{"compound": "tetragonal Hf4PdGa", "space_group": "I422", "method": "PET-MAD-S 1.6 (machine-learned potential)", "bulk modulus [GPa]": 121}
{"compound": "monoclinic Cu2MgSiO4", "space_group": "C2/m", "method": "SevenNet-l3i5 (machine-learned potential)", "bulk modulus [GPa]": 143}
{"compound": "tetragonal BeGa2SiN4", "space_group": "I-42m", "method": "PET-OMAD-S (machine-learned potential)", "bulk modulus [GPa]": 200}
{"compound": "monoclinic RbTl2InBr4", "space_group": "P2/m", "method": "PET-MAD-S 1.6 (machine-learned potential)", "bulk modulus [GPa]": 17}